According to v2-sregTM, MgPtTe in F-43m has a density of states within about 0.2 eV of the Fermi energy of 0.158 states/eV per atom and a mean Fermi velocity ⟨vF⟩ of 6.117 10⁵ m/s. At the LDA level, intermetallic TiTaCu₂ in P2/m, #10 shows a density of states within about 0.2 eV of the Fermi energy of 0.770 states/eV per atom and a mean Fermi velocity ⟨vF⟩ of 3.963 10⁵ m/s. According to PBEsol, intermetallic BaAg₂Sn in R3̄m, #166 has a density of states within about 0.2 eV of the Fermi energy of 0.334 states/eV per atom, a mean Fermi velocity ⟨vF⟩ of 6.966 10⁵ m/s, a G_Hill of 21.21 GPa, an E_VRH of 54.67 GPa, a C11 of 96.59 GPa and a C12 of 39.74 GPa. At the PBEsol level, intermetallic HfFe₅ in F4̄3m, #216 (under an applied pressure of 5 GPa) shows a density of states within about 0.2 eV of the Fermi energy of 0.948 states/eV per atom, a spin polarization near the Fermi level of -23.91 % and a maximum site-projected spin moment of 2.781 μB. According to r2SCAN, CaAgIn in I4/mmm (on the lattice of CaMgIn) has a density of states within about 0.2 eV of the Fermi energy of 0.558 states/eV per atom, a free-carrier plasma energy averaged over all directions of 4.809 eV, a Drude ħω_p (ab-plane component) of 5.548 eV, a free-carrier plasma energy in the c direction of 2.799 eV, a direction-averaged ρλ of 14.73 10⁻¹⁶ Ω m² and a ρ0λ within the basal plane of 11.46 10⁻¹⁶ Ω m². According to MS2, trigonal BaSi₂ in P3̄m1, #164 (under an applied pressure of 6 GPa) has a density of states within about 0.2 eV of the Fermi energy of 0.312 states/eV per atom and a mean Fermi velocity ⟨vF⟩ of 5.982 10⁵ m/s. At the BEEF-vdW level, intermetallic ScAu₂Ga in Fm3̄m, #225 shows a density of states within about 0.2 eV of the Fermi energy of 0.459 states/eV per atom, a mean Fermi velocity ⟨vF⟩ of 7.248 10⁵ m/s, a G_Hill of 14.38 GPa, an E_VRH of 40.99 GPa, a C11 of 97.18 GPa and a C12 of 89.54 GPa. At the MS0 level, the silver indium telluride AgInTe₂ in R3m, #160 shows a density of states within about 0.2 eV of the Fermi energy of 0.153 states/eV per atom and a mean Fermi velocity ⟨vF⟩ of 3.546 10⁵ m/s.